Calculated properties

- Al-terminated θ-CuAl2(110) roughened by a compact island of about half a monolayer of its own atoms, cut with its top layer 1.35 Å above the next (Al) layer, termination variant 1, 163 Å² surface cell: r²SCAN + Boltzmann transport (remark: this method missed its lab check on pure metals) diffusivity of surface scattering, 1 - p (0 if perfectly specular) 0.856, direction-averaged (ρ − ρ_bulk)·d per surface of a thick film 11.21 μΩ cm nm, (ρ_film − ρ_0)·t/2 for a thick film with two identical surfaces, j ∥ [001] 11.05 μΩ cm nm, (ρ_film − ρ_0)·t/2 for a thick film with two identical surfaces, j ∥ [1-10] 11.35 μΩ cm nm
- α-Al2O3, Fe_Al center, charge 0, spin 5/2, about C3 symmetry, nucleus: Al with 6 O at 1.86 to 1.97 Å, 2.71 Å from the atom with the most spin: r²SCAN on HSE06 geometries ²⁷Al nuclear quadrupole coupling constant (NQCC) 2.01 MHz, integrated spin magnetization in the atom's Voronoi volume -0.001 electrons
- zincblende GeSi (space group F-43m, no. 216), As_Ge center: r²SCAN with HSE06 band edges (remark: a further charge may be stable; this method missed its lab check) maximum stable charge state 1 e, lowest stable net charge 0.00 e
- a-InZnO (In:Zn = 1:1), O atom (bonded to 4 In at 2.14 to 2.60 Å), defect-free, melt-quenched sample 1: DFT (r2SCAN) (remark: such values missed their lab check; a learned potential made the glass) ¹⁷O NMR quadrupolar coupling parameter C_Q -2.59 MHz, EFG tensor asymmetry 0.75